Simulation summary

With r2SCAN+SOC, we obtain for monoclinic ordered LaP0.8Sb0.2 in C2/m a calculated band-gap energy of 0.00 eV.
Calculations on a (001)-cut slab of BaSnCuSe3 (approximately 9 Å thick, indexed in the ordered unit cell, with Te on the outermost Se sites) with N12-SX yield a calculated band-gap energy of 0.00 eV.
With MVS, we obtain for the (101) surface of Hf4AlP in P4/mcc (4.1 Å film) a calculated band-gap energy of 0.00 eV.
With WC, we obtain for the (10-10) face of rhombohedral Mg5In in R32 (4.7-Å-thick slab) a calculated band-gap energy of 0.00 eV.